Simulation summary

WTaSi4 (Cmmm), (100) surface, 6.9 Å film; DFT-PBEsol; near-Fermi-level density of states (DOS, window half-width ≈ 0.2 eV): 0.725 states/eV per atom
NiCu6 (C2/m); WC; near-Fermi-level density of states (DOS, window half-width ≈ 0.2 eV): 0.431 states/eV per atom